When an adlayer of NH on Ir(100) (1.19 nm² cell) is calculated with r2SCAN+rVV10//rev-vdW-DF2 (remark: the surface itself rearranges; lies above a mixture of thinner and denser layers in rev-vdW-DF2), the average formation energy per adsorbate with respect to NH$_3$ and H$_2$ gases, 9.2 adsorbates/nm² is 0.13 eV. When N adatoms on Al/Cu-terminated η2-CuAl(001), axes b < c < a (surface cell area 1.23 nm²) is calculated with rev-vdW-DF2 (remark: not checked against measurements; the surface itself rearranges; lies above a mixture of thinner and denser layers in rev-vdW-DF2), the ΔE$_f$ per adsorbate at 2.4 nm^-2 vs. N$_2$(g), mean is -0.61 eV, the ΔE$_f$ per adsorbate at 4.1 nm^-2 vs. N$_2$(g), mean is -0.69 eV and the ΔE$_f$ per adsorbate at 6.5 nm^-2 vs. N$_2$(g), mean is -0.78 eV. When acac adlayer on mixed Al/Ru-terminated RuAl(110) (1.77 nm² cell, acac: acetylacetonate) is calculated with rev-vdW-DF2 (remark: not checked against measurements; a forced packing, past saturation), the adsorbate formation energy, averaged over all adsorbates at 3.9/nm², with respect to CH$_4$(g), H$_2$O(g) and H$_2$(g) is 4.52 eV. When an adlayer of C2H5 on Al/Cu-terminated θ-CuAl2(101) (1.41 nm² cell) is calculated with rev-vdW-DF2 (remark: not checked against measurements; the surface itself rearranges; may be far too high, as forms that rebuild the surface were set aside), the average formation energy per adsorbate with respect to CH$_4$ and H$_2$ gases, 8.5 adsorbates/nm² is 1.55 eV.